delafossite CuAlO$_{2}$ (space group R-3m) by r²SCAN => C33 607.3 GPa, C44 41.88 GPa, Poisson's ratio ν$_{H}$ in the Hill approximation 0.296, polycrystalline longitudinal sound velocity 7.763 km s⁻¹, aggregate shear-wave velocity V$_{S}$ 4.175 km s⁻¹, θ$_{D}$ from elastic constants 646.3 K